Crystal	Symmetry	System	Method	Remark	Result
Cs₂InCl₅	P4/mmm, No. 123	Te dopant on a Cl site (TeCl) (6-fold site), 1 out of 20	PBEsol+D3(BJ)	-	net spin moment of the cell 1 μB; largest spin moment on one atom 0.743 μB
zinc-blende BeS	F-43m	Bi substituting for Be, 1 in 16	HSE06	doubtful	net spin moment of the cell 0.250 μB; largest spin moment on one atom 0.073 μB
PbZnTe₂	-	neutral vacant Zn site (VZn) in a sheet, 36-atom simulation cell	HSE06	doubtful	net spin moment of the cell 2 μB
Li₅CuO₄	C2/m, No. 12	neutral Li antisite on the Cu site (LiCu), 40-atom simulation cell	vdW-DF-cx	-	net spin moment of the cell 2 μB; largest spin moment on one atom 0.363 μB
Cs₃CoCl₅	I4/mcm, No. 140	Se dopant on a Cl site (SeCl) (next to 1 Co), 1 out of 20	WC	-	net spin moment of the cell 13 μB; largest spin moment on one atom 2.537 μB
americium trichloride (AmCl₃)	P6₃/m, No. 176	neutral Li interstitial defect (Liᵢ), 24-atom simulation cell	HSE06	-	net spin moment of the cell 37 μB; largest spin moment on one atom 5.924 μB
germanium disulphide (GeS₂)	Pc, No. 7	Ir dopant on a Ge site (IrGe) (site 5 of 6), 1 out of 12	PBEsol	-	net spin moment of the cell 1 μB; largest spin moment on one atom 0.344 μB
diarsenic triselenide (As₂Se₃)	C2/m, No. 12	Ti dopant on an As site (TiAs) (3-fold site), 1 out of 12	PBEsol+U+SOC	doubtful: the moment doesn't fit the electron count, so bands are partly filled on this k-mesh	net spin moment of the cell 0.502 μB; largest spin moment on one atom 0.377 μB; largest orbital moment on one atom, in size 0.013 μB
NiCu₅Al₄	P3m1, No. 156	Si dopant on an Al site (SiAl) (site 1 of 4), Si doping level: 25%	HSE06	doubtful	net spin moment of the cell 1.228 μB; largest spin moment on one atom 1.216 μB
alpha-copper indium selenide	-	W dopant on an In site (WIn), 1 out of 10	AM05	-	net spin moment of the cell 1.073 μB; largest spin moment on one atom 0.758 μB
LaOH	F-43m, No. 216	F dopant on an O site (FO), 1 out of 8	DD-RSH-CAM	doubtful	net spin moment of the cell 0.250 μB; largest spin moment on one atom 0.013 μB
HfVMn₄	F-43m, No. 216	Ta dopant on a Hf site (Ta_Hf), 1 out of 4	PBEsol	doubtful	net spin moment of the cell 4.939 μB; largest spin moment on one atom 0.347 μB
AgNCO	P2₁/m, No. 11	Re dopant on an Ag site (ReAg), 1 out of 8	AK13	-	net spin moment of the cell 4 μB; largest spin moment on one atom 3.441 μB
K2NiF4-type Ba₂ZrO₄	-	Au dopant on a Zr site (AuZr), 1 out of 5	mTASK	-	net spin moment of the cell 1 μB; largest spin moment on one atom 0.412 μB
scheelite-type lutetium vanadate	-	C dopant on an O site (C_O), 1 out of 16	EV93	-	net spin moment of the cell 1.992 μB
CoCuO₃	R-3, No. 148	Rh dopant on a Co site (RhCo), 1 out of 8	HSE06	doubtful: the cells may be in different spin or electronic states, so their differences needn't come from the stated change	net spin moment of the cell 16 μB
Ga₂Al₅As₂Sb₅	R3m, No. 160	neutral Al antisite on the Sb site (AlSb) (site 2 of 5), 42-atom simulation cell	TASK	doubtful: the moment doesn't fit the electron count, so bands are partly filled on this k-mesh	net spin moment of the cell 0.890 μB; largest spin moment on one atom 0.083 μB
Y₂MnS₄	Cmc2₁, No. 36	neutral vacant Y site (VY) (7-fold site), 28-atom simulation cell	LDA	not the ground state	net spin moment of the cell 17 μB; largest spin moment on one atom 4.216 μB
Sr₂B₂S₅	P1, No. 1	neutral vacant Sr site (VSr) (10-fold site), 36-atom simulation cell	PBEsol	-	net spin moment of the cell 1.978 μB; largest spin moment on one atom 0.138 μB
NiHgF₆	R-3, No. 148	neutral vacant Hg site (VHg), 32-atom simulation cell	r2SCAN	-	net spin moment of the cell 2 μB; largest spin moment on one atom 0.204 μB
La₃CrAlS₇	P6₃, No. 173	neutral O interstitial defect (Oᵢ), 24-atom simulation cell	WC	-	net spin moment of the cell 8 μB; largest spin moment on one atom 3.453 μB
BaBOF3	P21/c	S substituting for F (site 1 of 3), 1 in 24	OFR2	-	net spin moment of the cell 1 μB; largest spin moment on one atom 0.517 μB
BaIn₂S₂Se₂	Cccm, No. 66	N dopant on a S site (NS), 1 out of 8	PBEsol	-	net spin moment of the cell 1 μB; largest spin moment on one atom 0.621 μB
YGa6AlN8	P-42m	neutral N vacancy (next to 3 Ga and 1 Y), 32-atom cell	HSE06	doubtful	net spin moment of the cell 0.000 μB; largest spin moment on one atom 0.000 μB
ferrous dititanate (FeTi₂O₅)	P-1, No. 2	F dopant on an O site (FO) (next to 2 Fe and 2 Ti), 1 out of 20	AM05	doubtful: the moment doesn't fit the electron count, so bands are partly filled on this k-mesh	net spin moment of the cell 0.638 μB; largest spin moment on one atom 3.566 μB
CaIn₂PbBr₆	R3, No. 146	neutral vacant Br site (VBr) (site 1 of 2), 30-atom simulation cell	PBEsol	-	net spin moment of the cell 1 μB; largest spin moment on one atom 0.137 μB
wolframite-type gallium orthotantalate	-	Lu dopant on a Ta site (LuTa), 1 out of 8	r2SCAN+rVV10	-	net spin moment of the cell 2 μB; largest spin moment on one atom 0.628 μB
2H-YCuO₂	-	W dopant on a Cu site (WCu), 1 out of 8	r2SCAN+rVV10	-	net spin moment of the cell 1 μB; largest spin moment on one atom 0.441 μB
Zr₉Si₁₅Ge₂C₂₂	P3, No. 143	small pair separation	HSE06	doubtful	net spin moment of the cell 0.000 μB
CuInCrS₄	Imma, No. 74	neutral vacant In site (VIn), 28-atom simulation cell	HISS	-	net spin moment of the cell 5 μB; largest spin moment on one atom 2.813 μB
MgCd5Te6	R3	Mn substituting for Cd (site 1 of 3), 1 in 10	PBEsol	-	net spin moment of the cell 5 μB; largest spin moment on one atom 4.284 μB
K2MnCl6	Fm-3m	S substituting for Cl, 1 in 24	HSE06	-	net spin moment of the cell 13 μB; largest spin moment on one atom 3.276 μB